Computed values

harmonic transition-state theory on optB88-vdW//rev-vdW-DF2 run on surface reaction COH_ads → OH_ads + C_ads on Si-terminated WSi₂(112) in the tetragonal phase (remark: the same calculation in rev-vdW-DF2 missed its lab check on barriers; the surface itself rearranges) finished: log10 of the forward rate constant in s⁻¹ (200 °C) = 3.3, log10 of the forward rate constant in s⁻¹ (300 °C) = 4.9, log10 of the forward rate constant in s⁻¹ (400 °C) = 6.1, log10 of the backward rate constant in s⁻¹ (300 °C, per site at unit coverages) = -5.9
HSE06 on r2SCAN geometries run on In-Ga-O in the amorphous phase (In:Ga at. ratio 3:1), O atom (bonded to 2 In and 1 Ga; 3.11 Å from the defect) at interstitial H (charge -1; as a hydroxyl; nearest metals Ga at 2.5 Å, In at 2.6 Å, In at 2.9 Å, Ga at 3.0 Å and In at 3.1 Å) (remark: such values missed their lab check; a learned potential made the glass; metals trap two of the electrons, and in HSE06 such forms are almost never as stable as charge +1) finished: quadrupole coupling C_Q of ¹⁷O = 6.28 MHz
r2SCAN ΔSCF on r2SCAN+rVV10 geometries run on Mo(110), with half a layer of O in threefold hollows (2×1), Al atom (in AlCl2; bonded to 2 Cl, and to 2 O of the surface) of reacted AlCl3 (split into AlCl2 (on O) and Cl (on Mo)), coverage 0.89 per nm² (remark: not checked against measurements; other products may be lower) finished: core-level Al 2p3/2 binding-energy shift (relative to Al bonded to 3 Cl in gaseous AlCl3, after adding the adsorbate-free surface's work function) = -2.85 eV, initial-state part of the Al 2p3/2 shift (relative to Al bonded to 3 Cl in gaseous AlCl3, after adding the adsorbate-free surface's work function) = -0.79 eV, final-state (screening) part of the Al 2p3/2 shift (relative to Al bonded to 3 Cl in gaseous AlCl3, after adding the adsorbate-free surface's work function) = -2.06 eV
RPBE ΔSCF on r2SCAN+rVV10 geometries run on pristine tungsten (110) substrate, Si atom (in C6H17N3Si; bonded to 3 N, and to 2 W of the surface) of reacted SiH(NMe2)3 (split into C6H18N3Si (on W) and H (on W)), coverage 0.88 per nm² (remark: its lab check passed, but had no case like this; other products may be lower) finished: core-level Si 2p3/2 binding energy (from the Fermi level, calibrated to one measured line) = 101.16 eV
r2SCAN+rVV10 run on SiO₂ (amorphous, densified), reaction Si-O + H2O → Si-OH + H-O of one molecule with one Si-O bond, at one 1.64 Å bond picked for a low product, with the attacked Si bonded to 4 O, and the leaving O to 2 Si at an angle of 123° to the bond, at the transition state (remark: the glass is a bond-switching model) finished: imaginary wavenumber with the rest of the glass held still = 565 cm-1, distance from the attacked Si to the leaving O = 1.95 Å, distance from the attacked Si to the molecule's O = 1.75 Å, distance from the molecule's O to the transferred H = 1.33 Å, distance from the leaving O to the transferred H = 1.10 Å
detailed balance with unit sticking on RPBE//rev-vdW-DF2 run on CH₃I adsorbed on Ni-terminated δ-Ni₂Si(100) (axes b < a < c) (remark: the same calculation in rev-vdW-DF2 missed its lab check on binding energies) finished: log10 of the desorption rate constant in s⁻¹ (200 °C) = 11.7, log10 of the desorption rate constant in s⁻¹ (300 °C) = 12.3, log10 of the desorption rate constant in s⁻¹ (400 °C) = 12.7
r2SCAN+rVV10 run on short-circuited Mo(110)/Hf₀.₅Zr₀.₅O₂(001)/Mo(110) capacitor with a polar Pca2_1 film, 8 cation planes thick, ordered alloy, bcc Mo strained to fit the film, abrupt single-domain model, polarization counted from cubic fluorite, with Ti in place of all the outermost cations at its top interface, polarized away from the top interface (remark: not checked against measurements) finished: out-of-plane polarization in the film's middle as a share of the bulk's = 105 %
CCSD(T)//ωB97X-D3(BJ) run on the gas-phase dissociative ionization e⁻ + SnH3(iPr) → SnH2(iPr) + H⁺ + 2 e⁻ (remark: not checked against measurements) finished: thermochemical threshold energy at 0 K = 16.82 eV